First-principles data

crystal & symmetry & case & method & remark & result \\
\hline
rhombohedral La₃MnFeSb₃O₁₄ & R-3m, no. 166 & - & BEEF-vdW & doubtful: it includes the strain energy of another functional's geometry & excess enthalpy over a mechanical mixture of R-3m La₃Mn₂Sb₃O₁₄ and R-3m La₃Fe₂Sb₃O₁₄ 10.47 meV atom⁻¹ \\
monoclinic Pt₇PdGe₃Si₅ & Pm, no. 6 & V_Pt× (next to 1 Ge, 4 Pt and 5 Si), 32-atom cell & r2SCAN meta-GGA & - & mean outward NN displacement Δr around the defect -0.096 angstrom; maximum displacement of a host atom from its unrelaxed position 0.289 angstrom \\
tetragonal Hg₄ZnSeTe₄ & I-4, no. 82 & Teᵢ×, 30-atom cell, from the pure elements & DFT (PBEsol) & - & formation enthalpy 1.6 eV \\
trigonal Hf₅TiC₃N₃ & P3m1, no. 156 & O_N (site 2 of 3), 1 in 9 & MACE-MPA-0 (machine-learned potential) & - & substitution energy -1.6 eV \\
Ti5Ru3 & P4/mmm & (110) surface, 10.8 Å film & PET-MAD-S 1.6 (machine-learned potential) & - & surface energy 2.5 J m-2 \\
NiAl2 & I4/mmm & (100) surface, 8.0 Å film & DFT-LDA & doubtful: it includes the strain energy of another functional's geometry & surface energy 1.8 J m-2 \\
rhombohedral AgCrTe₂ & R-3m, no. 166 & (11-20) surface plane, 7.9 Å film & MACE-MPA-0 (machine-learned potential) & - & surface energy 0.4 J m-2 \\
cubic NiCuTe & F-43m, no. 216 & (110) surface plane, 6.1 Å film & r2SCAN meta-GGA & - & DOS near EF (about ±0.2 eV) 0.721 states/eV per atom \\
Bi₂Se₂Te & - & I_Se (6-fold site) in a sheet, 1 in 14 & r2SCAN-L & doubtful & E_vac − EF 4.0 eV \\
Co2Pd4NiPt & Pm & - & r2SCAN meta-GGA & - & DOS near EF (about ±0.4 eV) 0.951 states/eV per atom; spin polarisation of the electronic states near the Fermi level -54.92 %; maximum local spin moment 2.130 μB \\
MnAu2Zn & - & (110) film, about 9 Å thick, with Pt for the outermost Au & GAM & - & total magnetic moment per atom 1.1 μB/atom \\
cubic Ti₂MnFe & Fm-3m, no. 225 & (110) surface plane, 8.3 Å film & DFT (PBEsol) & - & surface energy 2.8 J m-2 \\
Os4Sb4Te3S & P1 & - & DFT (PBEsol) & doubtful: two programs disagree under PBEsol & ΔEf -0.1 eV atom⁻¹ \\
orthorhombic MoP₂ & Cmc2₁, no. 36 & Ag_Mo, 1 in 12 & r2SCAN meta-GGA & - & a-axis lattice constant 3.165 angstrom; b lattice parameter 11.28 angstrom; length of lattice vector c 5.035 angstrom; average bond length at the dopant site (7 nearest neighbors) 2.609 angstrom; volume change per atom 1.533 % \\
tetragonal Nb₅Mn₄Ru & P4/mmm, no. 123 & (110) surface plane, 4.3 Å film & MACE-MPA-0 (machine-learned potential) & - & surface energy 1.9 J m-2 \\
tetragonal LaV₂Si₂C & P4/mmm, no. 123 & - & DFT (PBEsol) & - & a-axis lattice constant 4.037 angstrom; length of lattice vector c 5.538 angstrom \\
Y3CuAl3Si2 & P-62m & - & PET-OMAD-S (machine-learned potential) & - & mean atomic volume 19 Å³/atom \\
tetragonal Rh₄Ni & I4/m, no. 87 & V_Rh×, 30-atom cell, Rh-rich & r2SCAN+rVV10 & doubtful: it includes the strain energy of another functional's geometry & formation enthalpy 2.0 eV \\
trigonal Ga₉NAs₈ & P31m, no. 157 & Asᵢ×, 36-atom cell & HSE06 hybrid DFT & - & calculated widest gap in the density of states around EF 0.691 eV; calculated HOMO-LUMO energy gap ΔEHL 0.691 eV; total spin moment ms of the cell 1 μB; maximum local spin moment 0.332 μB \\
Co3Cu2Al2 & R3m & (11-20) surface, 6.5 Å film & DFT (PBEsol) & - & DOS near EF (about ±0.2 eV) 0.804 states/eV per atom; spin polarisation of the electronic states near the Fermi level -50.06 %; maximum local spin moment 1.867 μB \\
Cs₃Rb₂I₅ & - & (100) slab, about 8 Å thick ({211} on the underlying cubic axes), with Na for the outermost Cs & DFT (PBEsol) & - & average nearest-neighbor distance 3.153 angstrom; thickness t measured between outermost atomic centres 4.874 angstrom; first-neighbor distance from a substitutional site to the film's host atoms 2.969 angstrom \\
hexagonal YSi₂ & P6/mmm, no. 191 & Mg_Y, 1 in 8 & MGGAC & - & DOS near EF (about ±0.4 eV) 0.502 states/eV per atom \\
triclinic Mo₄Se₆TeS & P1, no. 1 & - & DFT-LDA & - & DOS near EF (about ±0.4 eV) 0.318 states/eV per atom \\
cubic SiSn & I2₁3, no. 199 & (110) surface plane, 10.1 Å film, hydrogen-capped & r2SCAN meta-GGA & - & z_max − z_min of the non-H nuclei in the slab 9.843 angstrom; d_min (non-H atoms only) 2.471 angstrom \\
1T-HfTe2 & P-3m1 & Ru substituting for Hf, 1 in 9 & rVV10 & - & DOS near EF (about ±0.4 eV) 0.362 states/eV per atom \\
tetragonal La₂RhNiB₂N₂ & P-4m2, no. 115 & Al_B, 25% Al & HISS & - & DOS near EF (about ±0.4 eV) 0.244 states/eV per atom \\
RhO2 & Pa-3 & (110) surface, 6.8 Å film & HSE06 hybrid DFT & - & calculated E_gap 0.0 eV \\
tetragonal Nb₃Si₂ & P4/mbm, no. 127 & Ni_Nb (6-fold site), 1 in 18 & r2SCAN meta-GGA & - & a-axis lattice constant 6.741 angstrom; length of lattice vector c 3.453 angstrom; average bond length at the dopant site (6 nearest neighbors) 2.491 angstrom; volume change per atom -1.018 % \\
hexagonal LuCuIn & P-62m, no. 189 & (10-10) surface plane, 12.6 Å film & AM05 & doubtful & DOS near EF (about ±0.2 eV) 0.590 states/eV per atom \\
hexagonal Y₃Rh₃In₂ & P6₃/mcm, no. 193 & In_Rh×, 32-atom cell & optB88-vdW & - & DOS near EF (about ±0.4 eV) 0.658 states/eV per atom \\
rhombohedral RuPt & R-3m, no. 166 & (10-11) surface plane, 7.0 Å film & DFT (PBEsol) & - & E_vac − EF 5.4 eV \\
wolframite-type ScTaO₄ & P2/c, no. 13 & substitutional vanadium impurity at the Sc site, 1 in 4 & DFT (PBEsol) & - & calculated HOMO-LUMO energy gap ΔEHL 0.102 eV \\